B2GP-PLYP-D3(BJ)//ωB97X-D3(BJ) predicts that the gas-phase dissociative electron attachment e⁻ + ZnH(SiMe3) → Zn(SiMe3)⁻ + H (remark: not checked against measurements) has a reaction threshold energy from thermochemistry at 0 K of 2.30 eV. r2SCAN+rVV10 gives GaCl3 adsorbate on a bare germanium (100) substrate, p(2×2) buckled-dimer surface (coverage 0.78 per nm², intact) an adsorbate net charge from Bader analysis of -0.55 e and an E_vac(after adsorption) − E_vac(before adsorption) of 0.51 eV. transition-state theory with Eckart tunneling on r2SCAN-D4//ωB97X-D3(BJ) gives the gas-phase abstraction reaction of NbI5 with CH3 to give NbI4 and CH3I (remark: not checked against measurements; overstated, as the saddle lies below the reactants) a base-10 logarithm of the limiting high-pressure rate constant k∞ in cm³ molecule⁻¹ s⁻¹ at 100 °C of -11.3, a base-10 logarithm of the limiting high-pressure rate constant k∞ in cm³ molecule⁻¹ s⁻¹ at 200 °C of -11.4, a base-10 logarithm of the limiting high-pressure rate constant k∞ in cm³ molecule⁻¹ s⁻¹ at 300 °C of -11.5 and a base-10 logarithm of the limiting high-pressure rate constant k∞ in cm³ molecule⁻¹ s⁻¹ at 400 °C of -11.5. harmonic transition-state theory on rev-vdW-DF2 gives the reaction Al(EtCp)(CH3)* → Al(CH3)* + (EtCp)* on Al/Ir-terminated IrAl(110) (remark: this method missed its lab check on barriers) a log10 of the rate constant of the forward reaction in s⁻¹ at 200 °C of 9.8, a log10 of the rate constant of the forward reaction in s⁻¹ at 300 °C of 10.3, a log10 of the rate constant of the forward reaction in s⁻¹ at 400 °C of 10.7 and a log₁₀(k_−1/s⁻¹), reverse step, per site with θ = 1 for each reacting adsorbate, T = 300 °C of 9.1.